{"compound": "AgCuSc2Sr2Te6", "space_group": "Amm2", "method": "PBE0", "remark": "doubtful: it includes the strain energy of another functional's geometry", "energy relative to the composition-weighted average of SrScCuTe3 and SrScAgTe3 in their Cmcm forms [meV/atom]": 0.513}